DFT results

Task: estimate the PBEsol result for Ni<sub>2</sub>Co<sub>2</sub>Ru (space group R-3m) ((0001)-plane biaxial strain: +1.6%, cell clamped out of plane).
Answer: DOS within ~0.2 eV of E<sub>F</sub> 1.257 states/eV per atom, DOS spin polarization near E<sub>F</sub> -36.51 %, maximum atom-resolved spin moment 1.742 μB, strain energy per atom 10.46 meV per atom and average in-plane stress (tensile positive) 8.933 GPa